Calculated properties

Task: estimate the DFT (r2SCAN) result for a Zn atom (bonded to 5 O; 3.73 Å from the defect) at interstitial H (charge -1; as H on metal; nearest metals Zn at 1.6 Å, In at 1.9 Å, Ga at 3.4 Å, Zn at 3.5 Å and Zn at 3.5 Å) in amorphous 2:1:2 indium-gallium-zinc oxide (remark: not checked against measurements; a learned potential made the glass; usually not the lowest form at this charge; without the cell's charged background, about 0.2 eV higher per unit of positive charge; with the core hole its sign may differ).
Answer: Zn 1s binding energy shift in the initial-state approximation, relative to the Zn mean in the pristine film -0.19 eV and defect-induced initial-state shift in the Zn 1s binding energy of the same atom 0.08 eV

Task: estimate the RPBE ΔSCF on r2SCAN+rVV10 geometries result for a surface Ti atom (bonded to H and 7 Si, and to Si of the adsorbate; 0.1 Å above the adsorbate-free surface's top heavy atom) beside intact adsorbed SiH3Cl on clean C54-TiSi2(001) (coverage 0.64 per nm²) (remark: its lab check passed, but had no case like this; the thin slab distorts; the surface is metastable, as it has a lower form; its calibration, in a metal, may not carry over; at best metastable, as a reacted form is lower).
Answer: BE(Ti 2p3/2) relative to the Fermi edge with single-line experimental calibration 453.88 eV